DFT results

- GaO₄ScZn (R3m), +0.75% biaxial strain parallel to (0001): rVV10 strain energy 0.960 meV atom⁻¹, mean in-plane stress σ∥ (positive = tensile) 2.038 GPa
- MoPdTi₂ (Fm3̄m): r²SCAN calculated VBM–CBM gap 0.0 eV
- HgPb₅Se₃Te₃ (P3m1): GFN1-xTB (tight binding) (remark: doubtful: the cell is unstable against strain in DFT) elastic stiffness constant C44 86.61 GPa, polycrystalline Poisson's ratio ν (Hill average) 0.300, vL (polycrystal) 3.940 km/s, aggregate shear-wave velocity VS 2.106 km/s, θD^el 232.1 K
- Hf₂OSe (P6₃/mmc): PBEsol lowest zone-center optical phonon frequency (negative if imaginary) 55.09 cm⁻¹
- IrKS₂ (P3̄m1): PBEsol εs 11
- Sc4TiC4 (I4/m): HSE06 (remark: doubtful: it includes the strain energy of another functional's geometry) E_form -0.5 eV atom⁻¹
- C₄Hf₃Zr (Cmmm): PBEsol electrical resistivity at 300 K 15 μΩ·cm
- Cd2HgZnS4 (P-4m2): PBEsol (remark: doubtful) εs 13
- GaIn₂PSb₂ (P3m1): LDA atomic volume 29 Å^3/atom
- BBrGe₂O₃ (P321): DSH calculated smallest direct gap 4.836 eV
- NiP₂V (P6₃/mmc): r²SCAN ρab (phonon-limited, 300 K) 33.51 μΩ·cm, c-axis electron-phonon resistivity at 300 K 17.10 μΩ·cm, e-ph coupling constant 0.406, electron mean free path λ (300 K) 5.999 nm
- BrGeI₂In (Cm): PET-MAD-S 1.6 (machine-learned potential) (remark: without LO-TO splitting) maximum zone-center phonon frequency (no LO-TO splitting) 187 cm⁻¹
- CCuTi₂ (P6₃/mmc): PBEsol E_form -0.5 eV atom⁻¹
- C₆Hf₂NbTa₃ (P3̄m1): SevenNet-l3i5 (machine-learned potential) elastic stiffness constant C44 192.9 GPa, polycrystalline Poisson's ratio ν (Hill average) 0.262, vL (polycrystal) 6.359 km/s, aggregate shear-wave velocity VS 3.610 km/s, θD^el 526.6 K
- Al₃Ca₃CoCu₂Sr₃ (Cm), pressure: 0.5 GPa: r2SCAN+rVV10 calculated VBM–CBM gap 0.0 eV
- NbS₂Se₂Sn (P3̄m1), -1.2% biaxial strain parallel to (0001): SG4 average DOS within approximately ±0.2 eV of the Fermi level 0.359 states/eV per atom
- Ag₂MgS₄Si (P4̄2m): mBEEF atomic volume 22 Å^3/atom
- Cs2SrF4 (I4/mmm): r²SCAN atomic volume 24 Å^3/atom
- BaO₆PdS₂ (C2/c): AM05 hole effective mass (harmonic mean over directions) 2.043 m0
- BCa₂Co₂Si (C2/m): PBEsol+DMFT long-time d-shell moment in the paramagnet (maximum over sites) 0.132 μ_B, max. d-shell μ_inst 1.350 μ_B, quasiparticle mass enhancement 1.220
- Cl₆CrCsNa (P312): SevenNet-0 (machine-learned potential) elastic stiffness constant C44 5.50 GPa, polycrystalline Poisson's ratio ν (Hill average) 0.392, vL (polycrystal) 3.024 km/s, aggregate shear-wave velocity VS 1.275 km/s, θD^el 134.1 K
- Cu₃GeY (P4mm): AM05 average DOS within approximately ±0.2 eV of the Fermi level 0.495 states/eV per atom
- Au₃SiY₂ (R3̄m): PET-OMat-S (machine-learned potential) atomic volume 20 Å^3/atom
- Al₄As₂NSb (I4̄): GW (G0W0@HSE06) calculated VBM–CBM gap 1.0 eV